When CdMg2HgS3Se (space group Amm2) is calculated with WC (remark: doubtful: it includes the strain energy of another functional's geometry), the energy of mixing from CdHg3S3Se and CdMg3S3Se in the Amm2 structure is 8.449 meV/atom.